Calculated properties

- calcite-type InBO3 in R-3c, temperature: 300, bands: hse06, carriers: holes, doping: 19: perturbation theory (r2SCAN) high-frequency dielectric constant ε∞ used in the AMSET calculation 3.4
- NaLiS (sodium lithium sulfide) in P4/nmm, temperature: 300, bands: hse06, carriers: holes, doping: 19: perturbation theory (r2SCAN) high-frequency dielectric constant ε∞ used in the AMSET calculation 3.6
- Sr2CdN2 in I4/mmm, temperature: 300, bands: hse06, carriers: holes, doping: 19: perturbation theory (r2SCAN) high-frequency dielectric constant ε∞ used in the AMSET calculation 6.3
- NaLiCo2S4 (sodium lithium cobalt sulfide) in P-3m1, temperature: 300, bands: hse06, carriers: holes, doping: 19: perturbation theory (r2SCAN) high-frequency dielectric constant ε∞ used in the AMSET calculation 10.6
- CuSiPS in Pca21, temperature: 300, bands: hse06, carriers: holes, doping: 19: perturbation theory (r2SCAN) high-frequency dielectric constant ε∞ used in the AMSET calculation 9.8
- Rh2Li2Se3S in P3m1, temperature: 300, bands: hse06, carriers: holes, doping: 19: perturbation theory (r2SCAN) high-frequency dielectric constant ε∞ used in the AMSET calculation 14.1
- MgZnO2 (magnesium zinc oxide) in Pmc21, temperature: 300, bands: hse06, carriers: holes, doping: 19: perturbation theory (r2SCAN) high-frequency dielectric constant ε∞ used in the AMSET calculation 3.4
- Na-Au-Bi compound Na2AuBi in Cmcm, temperature: 600, carriers: electrons, doping: 19: r²SCAN high-frequency dielectric constant ε∞ used in the AMSET calculation 17.3
- Li6BeO4 (lithium beryllium oxide) in P42/nmc, temperature: 300, bands: hse06, carriers: holes, doping: 19: perturbation theory (r2SCAN) high-frequency dielectric constant ε∞ used in the AMSET calculation 2.8
- LiCu2VO4 (lithium copper vanadium oxide) in I-4, temperature: 900, carriers: electrons, doping: 19: r²SCAN high-frequency dielectric constant ε∞ used in the AMSET calculation 7.8, static permittivity entered in the AMSET transport calculation 11.2, effective PO phonon energy ħω_PO 54 meV, longitudinal modulus used as AMSET input 126 GPa
- TlErTe2 (thallium erbium telluride) in R-3m, temperature: 600, carriers: holes, doping: 19: perturbation theory (PBEsol) high-frequency dielectric constant ε∞ used in the AMSET calculation 10.8
- antiperovskite Sr3SbN, temperature: 300, bands: hse06, carriers: holes, doping: 19: perturbation theory (r2SCAN) high-frequency dielectric constant ε∞ used in the AMSET calculation 8.2
- Li4MgSeS2 in R-3m, temperature: 300, bands: hse06, carriers: holes, doping: 19: perturbation theory (r2SCAN) high-frequency dielectric constant ε∞ used in the AMSET calculation 4.2
- BaPb3Ti4O12 (barium lead titanium oxide) in I4mm, temperature: 300, bands: hse06, carriers: holes, doping: 19: perturbation theory (r2SCAN) high-frequency dielectric constant ε∞ used in the AMSET calculation 5.8
- kesterite-type ZnCu2SiS4, temperature: 300, bands: hse06, carriers: holes, doping: 19: perturbation theory (r2SCAN) high-frequency dielectric constant ε∞ used in the AMSET calculation 6.8
- MgSb2I2 in R-3m, temperature: 300, bands: hse06, carriers: holes, doping: 19: perturbation theory (r2SCAN) high-frequency dielectric constant ε∞ used in the AMSET calculation 6.8
- LiNbCl6 (lithium niobium chloride) in R-3, temperature: 900, bands: hse06, carriers: holes, doping: 19: perturbation theory (r2SCAN) high-frequency dielectric constant ε∞ used in the AMSET calculation 4.1
- Pb2InTaO6 in R3, temperature: 300, bands: hse06, carriers: holes, doping: 19: perturbation theory (r2SCAN) high-frequency dielectric constant ε∞ used in the AMSET calculation 5.6